Calculated properties

r2SCAN gives Ga4Zn4La3 (space group No. 71) a shear modulus of 43 GPa and a Young's modulus of 108 GPa.

r2SCAN gives NiThBN (space group No. 129) a shear modulus of 103 GPa and a Young's modulus of 265 GPa.

r2SCAN predicts that CuPdHf4 (space group No. 65) has a shear modulus of 57 GPa and a Young's modulus of 150 GPa.

r²SCAN+rVV10 gives Al2Sr2SiO7 (space group No. 4) a shear modulus of 58 GPa and a Young's modulus of 147 GPa.

r2SCAN gives SnPd2Ca2 (space group No. 15) a shear modulus of 25 GPa and a Young's modulus of 65 GPa.

r²SCAN+rVV10 predicts that 2H-AlAuO2 (space group No. 194) has a shear modulus of 78 GPa and a Young's modulus of 206 GPa.

r2SCAN predicts that VGa35N36 (space group No. 156) has a shear modulus of 111 GPa and a Young's modulus of 281 GPa.

r2SCAN predicts that Ga4Mn (space group No. 229) has a shear modulus of 68 GPa and a Young's modulus of 162 GPa.